First-principles data

rhombohedral BiNiO3 (R3, No. 146)
functional: r²SCAN+U
electron density of states mass: 1.8 m_e
effective density of conduction states at 300 K: 5.8e+19 per cm³
distance to the next conduction band of its spin: 2.37 eV
distance to the conduction bottom of the other spin: 0.01 eV
hole mass: 2.8 m_e
hole density of states mass: 5.1 m_e

hexagonal SrCaAs2 (P-62m, No. 189)
functional: r²SCAN+rVV10
electron density of states mass: 2.1 m_e
effective density of conduction states at 300 K: 7.6e+19 per cm³
distance to the next conduction band: 0.00 eV
hole mass: 0.58 m_e
hole density of states mass: 0.91 m_e
effective density of valence states at 300 K: 2.2e+19 per cm³

triclinic C28H30MnN4O8 (P-1, No. 2)
functional: r²SCAN+rVV10
electron density of states mass: 4.0 m_e
effective density of conduction states at 300 K: 2e+20 per cm³
distance to the next conduction band of its spin: 0.15 eV
distance to the conduction bottom of the other spin: 0.03 eV
hole density of states mass: 12 m_e
effective density of valence states at 300 K: 1e+21 per cm³

monoclinic C10H13N5O4 (P21, No. 4)
functional: r²SCAN+rVV10
electron density of states mass: 16 m_e
effective density of conduction states at 300 K: 1.7e+21 per cm³
distance to the next conduction band: 0.00 eV
hole mass: 17 m_e
hole density of states mass: 14 m_e
effective density of valence states at 300 K: 1.4e+21 per cm³

orthorhombic U2Ta6O19 (Cmcm, No. 63)
functional: r²SCAN+U
electron density of states mass: 2.8 m_e
effective density of conduction states at 300 K: 1.2e+20 per cm³
distance to the next conduction band of its spin: 0.00 eV
distance to the conduction bottom of the other spin: 0.11 eV
hole mass: 31 m_e
hole density of states mass: 10 m_e

orthorhombic AgBSe2 (Pna21, No. 33)
functional: r2SCAN
electron density of states mass: 0.17 m_e
effective density of conduction states at 300 K: 1.8e+18 per cm³
distance to the next conduction band: 0.38 eV
hole mass: 0.48 m_e
hole density of states mass: 0.75 m_e
effective density of valence states at 300 K: 1.6e+19 per cm³

hexagonal KUO2(CO3) (P63/mmc, No. 194)
functional: r²SCAN+U
electron density of states mass: 43 m_e
effective density of conduction states at 300 K: 7e+21 per cm³
distance to the next conduction band of its spin: 0.00 eV
hole density of states mass: 34 m_e
effective density of valence states at 300 K: 4.9e+21 per cm³
distance to the next valence band of its spin: 0.00 eV

Na2AgBr3 (Immm)
functional: r²SCAN+rVV10
electron density of states mass: 0.31 m_e
effective density of conduction states at 300 K: 4.4e+18 per cm³
distance to the next conduction band: 2.93 eV
hole mass: 1.4 m_e
hole density of states mass: 7.4 m_e
effective density of valence states at 300 K: 5.1e+20 per cm³

C16H10BrNO4 (P-1)
functional: r²SCAN+rVV10
electron density of states mass: 6.6 m_e
effective density of conduction states at 300 K: 4.3e+20 per cm³
distance to the next conduction band: 0.11 eV
hole mass: 21 m_e
hole density of states mass: 13 m_e
effective density of valence states at 300 K: 1.2e+21 per cm³

C5H4CdN10 (P-1)
functional: r²SCAN+rVV10
electron density of states mass: 15 m_e
effective density of conduction states at 300 K: 1.4e+21 per cm³
distance to the next conduction band: 0.03 eV
hole mass: 3.0 m_e
hole density of states mass: 5.3 m_e
effective density of valence states at 300 K: 3.1e+20 per cm³

monoclinic Ag2HgSiTeSe3 (Cm, No. 8)
functional: r²SCAN+rVV10
electron density of states mass: 0.11 m_e
effective density of conduction states at 300 K: 9.4e+17 per cm³
distance to the next conduction band: 1.70 eV
hole mass: 0.79 m_e
hole density of states mass: 1.8 m_e
effective density of valence states at 300 K: 6.1e+19 per cm³

C2H5KN3O4PS (P-1)
functional: r²SCAN+rVV10
electron density of states mass: 5.5 m_e
effective density of conduction states at 300 K: 3.3e+20 per cm³
distance to the next conduction band: 0.34 eV
hole mass: 27 m_e
hole density of states mass: 17 m_e
effective density of valence states at 300 K: 1.7e+21 per cm³